Computed values

Y5O4(SeO3)2Cl3 [C2/m, No. 12] by DFT-r2SCAN -> main component Vzz of the EFG tensor at Se -36.7 ×10²¹ V/m², asymmetry parameter of the electric field gradient at Se 0.10
francium lutetium zinc telluride FrLuZnTe3 [Cmcm, No. 63] by r2SCAN+rVV10 -> main component Vzz of the EFG tensor at Zn -2.52 ×10²¹ V/m², asymmetry parameter of the electric field gradient at Zn 0.61, Zn quadrupolar coupling magnitude 7.43 MHz, highest Zn NQR frequency 2.10 MHz
lithium neodymium germanide LiNd4Ge4 [Pnma, No. 62] by DFT-r2SCAN -> main component Vzz of the EFG tensor at Li -0.06 ×10²¹ V/m², asymmetry parameter of the electric field gradient at Li 0.83, Li quadrupolar coupling magnitude 0.062 MHz, highest Li NQR frequency 0.035 MHz
Mo2Ru5GaB2 [P4/mbm] by DFT-r2SCAN -> main component Vzz of the EFG tensor at Mo -7.92 ×10²¹ V/m², asymmetry parameter of the electric field gradient at Mo 0.83, Mo quadrupolar coupling magnitude 4.22 MHz, highest Mo NQR frequency 1.15 MHz, main component Vzz of the EFG tensor at Ga 2.41 ×10²¹ V/m², asymmetry parameter of the electric field gradient at Ga 0.00
strontium titanium oxide SrTi4O8 [C2/m, No. 12] by r2SCAN+U -> main component Vzz of the EFG tensor at Sr -10.4 ×10²¹ V/m², asymmetry parameter of the electric field gradient at Sr 0.27, Sr quadrupolar coupling magnitude 76.5 MHz, highest Sr NQR frequency 12.7 MHz
barium manganese thorium oxide Ba4Mn3ThO12 [R-3m, No. 166] by r2SCAN+U -> main component Vzz of the EFG tensor at Th -14.4 ×10²¹ V/m², asymmetry parameter of the electric field gradient at Th 0.04, Th quadrupolar coupling magnitude 1081 MHz, highest Th NQR frequency 324 MHz
Ba6BiAs2Cl3 [C2/m, No. 12] by r2SCAN+rVV10 -> main component Vzz of the EFG tensor at Bi 15.4 ×10²¹ V/m², asymmetry parameter of the electric field gradient at Bi 0.09, Bi quadrupolar coupling magnitude 157 MHz, highest Bi NQR frequency 26.1 MHz, main component Vzz of the EFG tensor at As 3.58 ×10²¹ V/m², asymmetry parameter of the electric field gradient at As 0.11
TiV4Mn intermetallic [C2/m, No. 12] by DFT-r2SCAN -> main component Vzz of the EFG tensor at Ti 1.64 ×10²¹ V/m², asymmetry parameter of the electric field gradient at Ti 0.98, Ti quadrupolar coupling magnitude 9.78 MHz, highest Ti NQR frequency 1.88 MHz, main component Vzz of the EFG tensor at Mn 0.49 ×10²¹ V/m², asymmetry parameter of the electric field gradient at Mn 0.13
LiCaAlF6 (LiCAF) by DFT-r2SCAN -> main component Vzz of the EFG tensor at Li 0.00 ×10²¹ V/m², main component Vzz of the EFG tensor at Ca -1.16 ×10²¹ V/m², asymmetry parameter of the electric field gradient at Ca 0.00, Ca quadrupolar coupling magnitude 1.14 MHz, highest Ca NQR frequency 0.245 MHz, main component Vzz of the EFG tensor at Al 0.097 ×10²¹ V/m²
Ti2FePdPt2Al2 [P-4m2, No. 115] by DFT-r2SCAN -> main component Vzz of the EFG tensor at Ti -0.54 ×10²¹ V/m², asymmetry parameter of the electric field gradient at Ti 0.23, Ti quadrupolar coupling magnitude 3.20 MHz, highest Ti NQR frequency 0.683 MHz, main component Vzz of the EFG tensor at Fe 0.00 ×10²¹ V/m², main component Vzz of the EFG tensor at Pd 0.94 ×10²¹ V/m²
cesium rubidium iron chloride CsRbFe2Cl8 [C2/m, No. 12] by r2SCAN+U+rVV10 -> main component Vzz of the EFG tensor at Cs -7.67 ×10²¹ V/m², asymmetry parameter of the electric field gradient at Cs 0.78, Cs quadrupolar coupling magnitude 0.636 MHz, highest Cs NQR frequency 0.127 MHz, main component Vzz of the EFG tensor at Rb -4.31 ×10²¹ V/m², asymmetry parameter of the electric field gradient at Rb 0.55
Mg3In4Sn intermetallic [C2/m, No. 12] by DFT-r2SCAN -> main component Vzz of the EFG tensor at Sn -9.23 ×10²¹ V/m², asymmetry parameter of the electric field gradient at Sn 0.07
hafnium iron cobalt boride HfFeCoB2 [I-4m2, No. 119] by DFT-r2SCAN -> main component Vzz of the EFG tensor at Co 3.79 ×10²¹ V/m², asymmetry parameter of the electric field gradient at Co 0.00, Co quadrupolar coupling magnitude 38.5 MHz, highest Co NQR frequency 8.25 MHz, main component Vzz of the EFG tensor at B -0.20 ×10²¹ V/m², asymmetry parameter of the electric field gradient at B 0.81
SrYMg4 intermetallic [F-43m, No. 216] by DFT-r2SCAN -> main component Vzz of the EFG tensor at Sr 0.00 ×10²¹ V/m², main component Vzz of the EFG tensor at Y 0.00 ×10²¹ V/m², main component Vzz of the EFG tensor at Mg 0.38 ×10²¹ V/m², asymmetry parameter of the electric field gradient at Mg 0.00, Mg quadrupolar coupling magnitude 1.82 MHz, highest Mg NQR frequency 0.546 MHz
Nb2CoB2 [Cmmm] by DFT-r2SCAN -> main component Vzz of the EFG tensor at Nb -3.05 ×10²¹ V/m², asymmetry parameter of the electric field gradient at Nb 0.29, Nb quadrupolar coupling magnitude 23.6 MHz, highest Nb NQR frequency 3.90 MHz, main component Vzz of the EFG tensor at Co 1.47 ×10²¹ V/m², asymmetry parameter of the electric field gradient at Co 0.29
La2Ti2SiO9 [C2/m, No. 12] by DFT-r2SCAN -> main component Vzz of the EFG tensor at Si -2.78 ×10²¹ V/m², asymmetry parameter of the electric field gradient at Si 0.16